Simulation summary

Sc<sub>2</sub>VAsO<sub>8</sub> (I-4)
functional: LDA
average electron effective mass: 3.05 m₀

MgV<sub>5</sub>O<sub>12</sub> (C2), -1% uniaxial strain parallel to [100]
functional: HSE06
maximum local spin moment: 2.158 μB
total energy per atom referenced to zero strain: 0.391 meV/atom
uniaxial stress (tension positive): -0.932 GPa

TiRhPtCu (Pmmm), under 4.5 GPa pressure
functional: r2SCAN+D3(BJ)-ATM
volume: 13.5 Å3/atom

Sr<sub>3</sub>Sb<sub>2</sub>O<sub>8</sub> (R-3m), ε<sub>biax</sub> = +2% in the (0001) plane
functional: GW (G₀W₀@r2SCAN)
theoretical E<sub>gap</sub>: 4.99 eV